{"compound": "cadmium(II) telluride", "method": "MN15", "computed band gap [eV]": 2.41, "lab value": "band gap = 1.5 eV (zinc blende)"}
{"compound": "PdCuZn2", "space_group": "Fm-3m", "method": "GAM", "DOS within ~0.2 eV of EF [states/eV per atom]": 0.321, "average Fermi velocity [10⁵ m/s]": 11.06, "Drude plasma energy ħω_p averaged over directions [eV]": 8.676, "directionally averaged resistivity–mean free path product [10⁻¹⁶ Ω m²]": 7.444}